compound & symmetry & system & theory & result \\
\hline
NaScTe2 & I4/mcm & at 1 GPa & r²SCAN & electron band mass 0.68 m₀ \\
PdAuSn8 & C222, orthorhombic & under uniaxial strain of +1.6% in the [010] direction, other dimensions fixed & PBEsol & density of electronic states g(E) within roughly 0.2 eV on either side of the Fermi level 0.405 states/eV per atom; strain energy 1.815 meV/atom; tension-positive uniaxial stress 1.345 GPa \\